Computed values

We ran RPBE ΔSCF on r2SCAN+rVV10 geometries on a surface W atom (bonded to 10 W, and to Cl of the adsorbate; level with the adsorbate-free surface's top heavy atom; one of 6 alike) beside reacted SOCl2 (split into S (on W), O (on W) and 2 × Cl (on W)) on clean W(110) (surface coverage 0.88 nm⁻²) (remark: its lab check passed, but had no case like this; other products may be lower) and found that its W 4f7/2 core-level binding energy (CLBE, Fermi-level reference, aligned to one measured peak) is 31.22 eV and its E_B(W 4f7/2) − E_B(substrate W 4f7/2) is -0.17 eV.